DFT results

At the r2SCAN + SOC level, electrons in pyrite-type ZnSe2 (Pa-3) (remark: The undoped crystal's own electrons and holes change the coefficient by 10 μV/K or more up to 10¹⁸ per cm³ at 900 K, and the second set's often at heavier doping and lower temperature too. Those values hang on the gap, and on giving electrons and holes the same relaxation time. r2SCAN usually makes a gap too narrow. HSE06 gives these bands a gap of 1.64 eV) shows an absolute Seebeck coefficient S(T = 600 K) at doping level N = 1e+18 cm⁻³ of -668 uV/K, an absolute Seebeck coefficient S(T = 600 K) at doping level N = 1e+19 cm⁻³ of -470 uV/K, an absolute Seebeck coefficient S(T = 600 K) at doping level N = 1e+20 cm⁻³ of -275 uV/K and an absolute Seebeck coefficient S(T = 600 K) at doping level N = 1e+21 cm⁻³ of -107 uV/K.

According to r2SCAN + SOC, p-type transport in Ti3Y4O12 (P-1) has an absolute Seebeck coefficient S(T = 600 K) at doping level N = 1e+18 cm⁻³ of 731 uV/K, an absolute Seebeck coefficient S(T = 600 K) at doping level N = 1e+19 cm⁻³ of 533 uV/K, an absolute Seebeck coefficient S(T = 600 K) at doping level N = 1e+20 cm⁻³ of 335 uV/K and an absolute Seebeck coefficient S(T = 600 K) at doping level N = 1e+21 cm⁻³ of 139 uV/K.

According to r2SCAN + SOC, holes in Sb2Se3 (Fdd2) (remark: The undoped crystal's own electrons and holes change the coefficient by 10 μV/K or more up to 10¹⁸ per cm³ at 300 K, up to 10¹⁹ at 600 K and up to 10²⁰ at 900 K, and the second set's often at heavier doping and lower temperature too. Those values, of which some even have their sign reversed, hang on the gap, and on giving electrons and holes the same relaxation time. r2SCAN usually makes a gap too narrow. HSE06 gives these bands a gap of 0.39 eV) has an absolute Seebeck coefficient S(T = 600 K) at doping level N = 1e+18 cm⁻³ of 41 uV/K, an absolute Seebeck coefficient S(T = 600 K) at doping level N = 1e+19 cm⁻³ of 271 uV/K, an absolute Seebeck coefficient S(T = 600 K) at doping level N = 1e+20 cm⁻³ of 194 uV/K and an absolute Seebeck coefficient S(T = 600 K) at doping level N = 1e+21 cm⁻³ of 88 uV/K.

According to HSE06 + SOC, holes in CaH2P2O7 (C2/c) (remark: The holes are so heavy that they may hop rather than move in bands, which the calculation assumes) has an absolute Seebeck coefficient S(T = 600 K) at doping level N = 1e+18 cm⁻³ of 820 uV/K, an absolute Seebeck coefficient S(T = 600 K) at doping level N = 1e+19 cm⁻³ of 622 uV/K, an absolute Seebeck coefficient S(T = 600 K) at doping level N = 1e+20 cm⁻³ of 423 uV/K and an absolute Seebeck coefficient S(T = 600 K) at doping level N = 1e+21 cm⁻³ of 226 uV/K.